Calculated properties

[r2SCAN meta-GGA] TiCoSi(010) slab (space group #11), d_slab = 5.5 Å: density of states N(E) averaged over approximately EF ± 0.2 eV = 0.918 states/eV per atom
[HSE06 hybrid DFT] Sn3Ge4SeTe6 (space group Cm), neutral Se-on-Te antisite (site 6 of 6), 42-atom cell: theoretical largest spacing between adjacent energy levels near the Fermi level = 0.320 eV, theoretical highest occupied to lowest unoccupied eigenvalue gap = 0.320 eV
[DFT (PBEsol)] Sr₂NiO₄ (space group #139): volumetric mass density = 5.630 g/cm³, average nearest-neighbour interatomic distance = 2.066 angstrom, mean nearest-neighbour (NN) distance of strontium for a coordination number of 9 = 2.610 angstrom
[DFT (PBEsol)] MnRe₃Al₂ (space group #38) (remark: doubtful: it relaxed to a cell whose proportions differ from the given one's by over 8%): bulk elastic modulus = 257 GPa
[r2SCAN meta-GGA] LaPtAs(11-20) slab (space group #187), d_slab = 4.3 Å: specific surface energy = 1.20 J/m^2
[r2SCAN meta-GGA] Sb2Se3, S substituting for Se (site 1 of 2) in a sheet, 1 in 18 (remark: doubtful: the result may have an error that comes from the set-up or the analysis): electron affinity = 3.83 eV
[optB88-vdW] RuRh₃(311) slab (space group #221), d_slab = 9.1 Å: density of states N(E) averaged over approximately EF ± 0.2 eV = 1.524 states/eV per atom
[HSE06 hybrid DFT] Nb₄AlC₃ MAX phase, Fe incorporated on the Al sublattice (FeAl), dopant: Fe, 25%: density of states N(E) averaged over approximately EF ± 0.4 eV = 0.272 states/eV per atom, spin polarization near EF = 2.10 %, total spin moment per cell = 2.813 Bohr magnetons, maximum local spin moment = 3.234 Bohr magnetons
[r²SCAN+SOC] SrPtAs(11-20) slab (space group #187), d_slab = 6.4 Å: density of states N(E) averaged over approximately EF ± 0.2 eV = 0.913 states/eV per atom
[MACE-MPA-0 (machine-learned potential)] eulytine (bismuth orthosilicate), Re incorporated on the Si sublattice (ReSi), 1/6 substitution: ΔE_sub = 5.51 eV
[HSE06 hybrid DFT] Al₂PAs(110) slab (space group #122), d_slab = 5.9 Å: theoretical smallest direct gap = 0.986 eV
[PET-OMat-S (machine-learned potential)] Ta₄Ti₃VFe₄ (space group #10): bulk elastic modulus = 182 GPa
[HSE06 hybrid DFT] CaNb₂Ir₂ (space group #139), neutral vacant Nb site (VNb), 25 atoms per supercell, pure elements as reference (remark: doubtful: it includes the strain energy of another functional's geometry): energy of formation = 2.94 eV
[r2SCAN meta-GGA] WRh₅(10-10) slab (space group #189), d_slab = 4.1 Å: density of states N(E) averaged over approximately EF ± 0.2 eV = 1.494 states/eV per atom
[DFT (PBEsol)] rhombohedral Ba₂BiTaO₆, Mg incorporated on the Bi sublattice (MgBi), 1/4 substitution (remark: doubtful): ΔE_sub = -2.65 eV
[optB88-vdW] CaIrGa₃ (space group #107): density of states N(E) averaged over approximately EF ± 0.2 eV = 0.478 states/eV per atom